elemental silicon (Si) (Fd-3m), substitutional Pb on the Si site at a perfect screw dislocation, Burgers vector 1/2⟨110⟩, line along ⟨110⟩, core structure: glide set, reconstructed with a double period, one defect per 15.4 Å of line by HSE06 on r2SCAN geometries (remark: the same calculation in r2SCAN missed its lab check) → defect–dislocation interaction energy at defect charge q = 0, with attraction counted as positive 0.40 eV